* amorphous InGaZnO4 of low density (5.24 g/cm³), O atom (neighbours Ga at 1.81 Å (which has 4 O), Zn at 1.91 Å (4 O), In at 2.13 Å (5 O); 2.66 Å from the defect) at interstitial H (charge -1; as H on metal; nearest metals In at 1.8 Å, Zn at 2.7 Å, Zn at 2.7 Å, Ga at 2.9 Å and Ga at 3.3 Å): LAK on r2SCAN geometries (remark: such values missed their lab check; a learned potential made the glass; usually not the lowest form at this charge) quadrupole coupling C_Q of ¹⁷O 4.26 MHz, field-gradient asymmetry η 0.77